Computed values

- Na₂BaW₂O₈ (space group P3̄): r2SCAN heat of formation -2.50 eV/atom
- Ra₂CaBr₆ (space group P2₁/c): r2SCAN+rVV10 density 5.07 g/cc, energy above the convex hull of competing phases 18 meV per atom, cohesive energy 4.03 eV/atom